bare TiN(100) surface, TiCl4 adsorbed on a full inhibitor layer of acetylacetone (enol) (bound by Hacac → C5H7O2* + ½ H2; 3.4 per nm²), simulation cell cross-section 1.78 nm² by transition-state theory on optB88-vdW//r2SCAN+rVV10 (remark: not checked against measurements; the adsorbed precursor is ionized, so this holds only at about one per cell; with estimated vibrations) → Arrhenius activation energy of molecular desorption (250 °C) 0.87 eV, log10 of the rate constant of molecular desorption in s⁻¹ (150 °C) 5.8, log10 of the rate constant of molecular desorption in s⁻¹ (250 °C) 7.8, log10 of the rate constant of molecular desorption in s⁻¹ (350 °C) 9.1
OH-terminated amorphous Al₂O₃ (7.2 OH nm⁻²), HfCl4 adsorbed on a full inhibitor layer of (dimethylamino)trimethylsilane (bound by SiMe3(NMe2) + H* → SiC3H9* + C2H7N; 2.7 per nm²), less one molecule per cell,, simulation cell cross-section 1.11 nm² by transition-state theory on ωB97M-V//r2SCAN+rVV10 (remark: not checked against measurements; one patch of a glass that a learned potential made; the slab has a lower form; with estimated vibrations) → Arrhenius activation energy of molecular desorption (250 °C) 1.96 eV, log10 of the rate constant of molecular desorption in s⁻¹ (150 °C) -5.0, log10 of the rate constant of molecular desorption in s⁻¹ (250 °C) -0.5, log10 of the rate constant of molecular desorption in s⁻¹ (350 °C) 2.5
methylated a-SiO₂ (SiOCH model) with 2.8 Si-CH₃ and 1.4 OH per nm², aniline adsorbed, simulation cell cross-section 1.45 nm² by transition-state theory on optB88-vdW//r2SCAN+rVV10 (remark: not checked against measurements; one patch of a glass that a learned potential made; the slab may have a lower form) → Arrhenius activation energy of molecular desorption (250 °C) 1.02 eV, log10 of the rate constant of molecular desorption in s⁻¹ (150 °C) 5.4, log10 of the rate constant of molecular desorption in s⁻¹ (250 °C) 7.8, log10 of the rate constant of molecular desorption in s⁻¹ (350 °C) 9.3, log10 of the rate constant of molecular desorption in s⁻¹ (450 °C) 10.4
amorphous Si3N4 with 4.3 NH2 and 4.3 NH per nm², pinacolborane adsorbed, 1.16 nm² cell by transition-state theory on rev-vdW-DF2//r2SCAN+rVV10 (remark: not checked against measurements; one patch of a glass that a learned potential made; the slab has a lower form) → Arrhenius activation energy of molecular desorption (250 °C) 0.74 eV, log10 of the rate constant of molecular desorption in s⁻¹ (150 °C) 9.5, log10 of the rate constant of molecular desorption in s⁻¹ (250 °C) 11.2, log10 of the rate constant of molecular desorption in s⁻¹ (350 °C) 12.3, log10 of the rate constant of molecular desorption in s⁻¹ (450 °C) 13.1
clean (0001) facet of Ru, bis(ethylcyclopentadienyl)ruthenium adsorbed on a full inhibitor layer of 1,2-ethanedithiol (bound by ethanedithiol → C2H5S2* + ½ H2; 3.2 per nm²), simulation cell cross-section 1.57 nm² by transition-state theory on r2SCAN+rVV10 (remark: not checked against measurements; with estimated vibrations) → Arrhenius activation energy of molecular desorption (250 °C) 0.68 eV, log10 of the prefactor of molecular desorption in s⁻¹ (250 °C) 18.2, log10 of the rate constant of molecular desorption in s⁻¹ (150 °C) 10.1, log10 of the rate constant of molecular desorption in s⁻¹ (250 °C) 11.7, log10 of the rate constant of molecular desorption in s⁻¹ (350 °C) 12.7
OH-terminated amorphous HfO₂ (6.7 OH nm⁻²), HfCl4 adsorbed on a full inhibitor layer of CF3COOH (bound by CF3COOH + OH* → C2O2F3* + H2O; 4.2 per nm²), less one molecule per cell,, simulation cell cross-section 1.19 nm² by transition-state theory on HSE06-D3(BJ)//r2SCAN+rVV10 (remark: not checked against measurements; one patch of a glass that a learned potential made; with estimated vibrations) → Arrhenius activation energy of molecular desorption (250 °C) 0.77 eV, log10 of the rate constant of molecular desorption in s⁻¹ (150 °C) 9.0, log10 of the rate constant of molecular desorption in s⁻¹ (250 °C) 10.8, log10 of the rate constant of molecular desorption in s⁻¹ (350 °C) 12.0
amorphous WO3 with 4.1 OH per nm² (a model of tungsten's native oxide), MoOF4 adsorbed, 1.46 nm² cell by transition-state theory on r2SCAN+rVV10 (remark: not checked against measurements; one patch of a glass that a learned potential made) → Arrhenius activation energy of molecular desorption (250 °C) 0.92 eV, log10 of the prefactor of molecular desorption in s⁻¹ (250 °C) 17.1, log10 of the rate constant of molecular desorption in s⁻¹ (150 °C) 6.1, log10 of the rate constant of molecular desorption in s⁻¹ (250 °C) 8.2, log10 of the rate constant of molecular desorption in s⁻¹ (350 °C) 9.6, log10 of the rate constant of molecular desorption in s⁻¹ (450 °C) 10.6
clean (111) facet of Cu, HfCl4 adsorbed on a full inhibitor layer of acetylacetone (enol) (bound by Hacac → C5H7O2* + ½ H2; 2.7 per nm²), less one molecule per cell,, simulation cell cross-section 1.48 nm² by transition-state theory on r2SCAN+rVV10 (remark: not checked against measurements; its electronic state is in doubt; the inhibitors move aside, over an unknown barrier; with estimated vibrations) → Arrhenius activation energy of molecular desorption (250 °C) 2.24 eV, log10 of the prefactor of molecular desorption in s⁻¹ (250 °C) 16.8, log10 of the rate constant of molecular desorption in s⁻¹ (150 °C) -9.8, log10 of the rate constant of molecular desorption in s⁻¹ (250 °C) -4.7, log10 of the rate constant of molecular desorption in s⁻¹ (350 °C) -1.3
p(2×2) asymmetric-dimer structure of clean Si₀.₅Ge₀.₅(100), AsH3 adsorbed, simulation cell cross-section 1.22 nm² by transition-state theory on rev-vdW-DF2//r2SCAN+rVV10 (remark: not checked against measurements; one random arrangement of the alloy) → Arrhenius activation energy of molecular desorption (250 °C) 0.65 eV, log10 of the rate constant of molecular desorption in s⁻¹ (150 °C) 7.8, log10 of the rate constant of molecular desorption in s⁻¹ (250 °C) 9.3, log10 of the rate constant of molecular desorption in s⁻¹ (350 °C) 10.3, log10 of the rate constant of molecular desorption in s⁻¹ (450 °C) 11.0
clean (110) facet of Mo, MoCl5 adsorbed on a full inhibitor layer of benzenethiol (bound by PhSH → C6H5* + S* + ½ H2; 2.0 per nm²), less one molecule per cell,, simulation cell cross-section 1.54 nm² by transition-state theory on r2SCAN+rVV10 (remark: not checked against measurements; with estimated vibrations) → Arrhenius activation energy of molecular desorption (400 °C) 6.70 eV, log10 of the prefactor of molecular desorption in s⁻¹ (400 °C) 18.1, log10 of the rate constant of molecular desorption in s⁻¹ (250 °C) -46.5, log10 of the rate constant of molecular desorption in s⁻¹ (400 °C) -32.1, log10 of the rate constant of molecular desorption in s⁻¹ (550 °C) -23.0
bare C54-TiSi2(001), tricarbonyl(trimethylenemethane)ruthenium adsorbed on a full inhibitor layer of (dimethylamino)trimethylsilane (bound by SiMe3(NMe2) → SiC3H9* + C2H6N*; 1.3 per nm²), less one molecule per cell,, 1.57 nm² cell by transition-state theory on r2SCAN+rVV10 (remark: not checked against measurements; the adsorbed molecule has taken so much charge that it has all but reacted; the slab has a lower form; with estimated vibrations) → Arrhenius activation energy of molecular desorption (250 °C) 3.14 eV, log10 of the prefactor of molecular desorption in s⁻¹ (250 °C) 19.2, log10 of the rate constant of molecular desorption in s⁻¹ (150 °C) -18.2, log10 of the rate constant of molecular desorption in s⁻¹ (250 °C) -11.0, log10 of the rate constant of molecular desorption in s⁻¹ (350 °C) -6.2
clean (110) facet of W, MoF6 adsorbed on a full inhibitor layer of bis(dimethylamino)dimethylsilane (bound by SiMe2(NMe2)2 → SiC4H12N* + C2H6N*; 1.3 per nm²), simulation cell cross-section 1.48 nm² by transition-state theory on optB88-vdW//r2SCAN+rVV10 (remark: not checked against measurements; with estimated vibrations) → Arrhenius activation energy of molecular desorption (400 °C) 2.43 eV, log10 of the rate constant of molecular desorption in s⁻¹ (250 °C) -6.9, log10 of the rate constant of molecular desorption in s⁻¹ (400 °C) -1.6, log10 of the rate constant of molecular desorption in s⁻¹ (550 °C) 1.7
hydroxylated monoclinic ZrO2(-111), with 4.5 bridging OH per nm², HfCl4 adsorbed, 1.33 nm² cell by transition-state theory on rev-vdW-DF2//r2SCAN+rVV10 (remark: not checked against measurements; includes a rearrangement of the surface) → Arrhenius activation energy of molecular desorption (250 °C) 2.84 eV, log10 of the rate constant of molecular desorption in s⁻¹ (150 °C) -16.5, log10 of the rate constant of molecular desorption in s⁻¹ (250 °C) -10.0, log10 of the rate constant of molecular desorption in s⁻¹ (350 °C) -5.6, log10 of the rate constant of molecular desorption in s⁻¹ (450 °C) -2.5
H-passivated Si(100)-2×1 with each dimer atom bonded to one H, bis(cyclopentadienyl)ruthenium adsorbed, simulation cell cross-section 1.18 nm² by transition-state theory on rev-vdW-DF2//r2SCAN+rVV10 (remark: not checked against measurements) → Arrhenius activation energy of molecular desorption (250 °C) 0.42 eV, log10 of the rate constant of molecular desorption in s⁻¹ (150 °C) 11.2, log10 of the rate constant of molecular desorption in s⁻¹ (250 °C) 12.2, log10 of the rate constant of molecular desorption in s⁻¹ (350 °C) 12.8
clean (111) facet of Rh, HfCl4 adsorbed, simulation cell cross-section 0.99 nm² by transition-state theory on rev-vdW-DF2//r2SCAN+rVV10 (remark: this method missed its lab check on desorption; its electronic state is in doubt; r2SCAN+rVV10's magnetism here may be an artefact) → Arrhenius activation energy of molecular desorption (250 °C) 2.02 eV, log10 of the rate constant of molecular desorption in s⁻¹ (150 °C) -7.0, log10 of the rate constant of molecular desorption in s⁻¹ (250 °C) -2.4, log10 of the rate constant of molecular desorption in s⁻¹ (350 °C) 0.7, log10 of the rate constant of molecular desorption in s⁻¹ (450 °C) 3.0
a-MoO₃ surface (4.1 OH nm⁻²) representing the native oxide of molybdenum, MoO2Cl2 adsorbed on a full inhibitor layer of (dimethylamino)trimethylsilane (bound by SiMe3(NMe2) + H* → SiC3H9* + C2H7N; 2.7 per nm²), less one molecule per cell,, simulation cell cross-section 1.46 nm² by transition-state theory on r2SCAN+rVV10 (remark: not checked against measurements; one patch of a glass that a learned potential made; with estimated vibrations) → Arrhenius activation energy of molecular desorption (400 °C) 0.94 eV, log10 of the prefactor of molecular desorption in s⁻¹ (400 °C) 18.1, log10 of the rate constant of molecular desorption in s⁻¹ (250 °C) 9.1, log10 of the rate constant of molecular desorption in s⁻¹ (400 °C) 11.1, log10 of the rate constant of molecular desorption in s⁻¹ (550 °C) 12.4
Cu2O(100) with 5.6 bridging OH per nm² (a model of copper's native oxide), MoCl5 adsorbed on a full inhibitor layer of ethanol (bound by EtOH + OH* → C2H5O* + H2O; 5.6 per nm²), less one molecule per cell,, 1.43 nm² cell by transition-state theory on optB88-vdW//r2SCAN+rVV10 (remark: not checked against measurements; with estimated vibrations) → Arrhenius activation energy of molecular desorption (400 °C) 1.37 eV, log10 of the rate constant of molecular desorption in s⁻¹ (250 °C) 4.2, log10 of the rate constant of molecular desorption in s⁻¹ (400 °C) 7.2, log10 of the rate constant of molecular desorption in s⁻¹ (550 °C) 9.1